Simulation summary

With r²SCAN with HSE06 band edges, we obtain for Cu2AlBS4 (space group I-4) a p type limit above valence band of -0.24 eV and a n type limit below conduction band of 1.60 eV.
Calculations on the (100) surface of NaBa2ReO6 (space group Fm-3m) (ending in O over 2 Ba, from the bulk band edges) with DFT (r2SCAN) yield an electron affinity of 2.67 eV.
Calculations on a (10-10)-oriented trigonal SrMg5P4 surface (space group P-3m1) (outermost layer a half layer of Mg2P2, subsurface a half layer of Mg2P2 and SrMg) with DFT (r2SCAN) yield a filled surface states above valence top of 0.39 eV and a tensile surface stress averaged over directions of -0.6 N/m.
Calculations on a neutral Sc monovacancy (VSc) in L21 ScCu2Ga (μ_Sc at the Sc-rich limit) with DFT (r2SCAN) yield a unrelaxed formation energy of 3.19 eV and a change of net moment of 0.0 μB.